Computed values

compound	symmetry	case	method	remark	CBM effective mass [mₑ]
K2PbMoWO8	R3m	-	r²SCAN	doubtful	1.83
Te2SeSO8	Cm	-	r²SCAN	-	0.57
2H-SnS2	-	two-dimensional crystal, 1 layer	PBEsol+D3(BJ)	-	0.37
BiAs3S6	P21/m	-	N12	-	0.47
Sr4Li4Cu3AgO8	Pm	-	GGA-PBEsol	-	1.18
Ba3SiS3O2	Cmm2	-	r²SCAN	-	0.98
Zn2SnGeO6	R3	-	v2-sregTM	-	0.21
Pb3CdSSe3	Imm2	two-dimensional crystal, 1 layer	HSE	-	0.23
Bi3SbS2Se2Te2	Pm	-	r2SCAN+D3(BJ)	-	0.17
CaPb2SnTe4	P2/m	-	HSE	doubtful	0.13
Y2MnAsO8	I-4m2	-	r2SCAN+rVV10	doubtful	2.43
PbSbO2I	P21/m	-	AM05	doubtful	0.59
Hf3PtS8	P2/m	two-dimensional crystal, 2 layers	optB88-vdW	-	0.56
BaPb3O4	Pm	-	HSE06+D3	-	0.44
K4AuCuP2	C2/m	-	r²SCAN	-	0.36
Sc3Ga4AlAs8	Pm	-	GGA-PBEsol	-	0.08
Ba3Ca3AsP5	R3	-	optB88-vdW	doubtful: the gap is so narrow that the bands may be inverted	0.27
SrO3	Aea2	-	r²SCAN	-	1.22
WMo2Se3Te3	Cm	sheet, 2 layers	r2SCAN+D3(BJ)	-	0.48
SrAs2Se2S2	P1	-	TM	-	0.32
Bi3SbSi6S18	P3	-	r²SCAN	-	0.88
ZrPt2Se5Te	Cm	sheet, 3 layers	optB88-vdW	-	0.71
Zn2OSe	I-42d	-	r²SCAN	-	0.13
AgBi3O4Br2	Amm2	-	r²SCAN	-	0.43
K2PbSSe	P21/m	-	MVS	-	0.52
BaMgBiH	P3m1	-	MS-PBEl	-	0.23
Ge2O3	R-3	sheet, 1 layer	DFT-LDA	doubtful	1.27
Cs2KMoBrCl5	I4mm	-	DFT-LDA	-	1.90
Al2InAs3	Cmc21	-	GGA-PBEsol	-	0.08
ZrTeS4	C2/m	two-dimensional crystal, 1 layer	MS-B86bl	doubtful	0.37
Pb2Ti3O8	C2/m	-	optPBE-vdW	-	1.37
Mg2Ga2AlVS6Se2	Cm	-	MVS	-	0.99